## short-circuited Mo(110)/Pca2_1-ZrO2(001)/Mo(110) heterostructure, 8 cation planes thick, bcc Mo strained to fit the film, abrupt single-domain model, polarization counted from cubic fluorite, with 1/2 O removed and 1/2 N added for each outermost cation at its top interface
RPBE on r2SCAN+rVV10 geometries results
remark: not checked against measurements
ferroelectric modulation of the two-interface mean electron barrier (P↑ minus P↓): -0.31 eV
energy difference between polarization states (up minus down): 0.03 J m-2